First-principles data

According to r2SCAN+rVV10 shifted to the HSE06 gap, C8H22N8NiO10 [P-1] has a long-wavelength refractive index of 1.60, a high-frequency dielectric constant ε_∞ of 2.55, a RI at 589 nm of 1.61, a long-wavelength birefringence of 0.184, a Δn(589 nm) of 0.191 and an Abbe's number of 70.